K2NiF4-type calcium orthogermanate (I4/mmm, tetragonal)
functional: derived from r2SCAN+rVV10, and from the RPA on the lowest face (on RPBE's orbitals, with r2SCAN+rVV10's relaxation)
RPA-based ideal brittle fracture toughness K$_{G}$: 0.71 MPa √m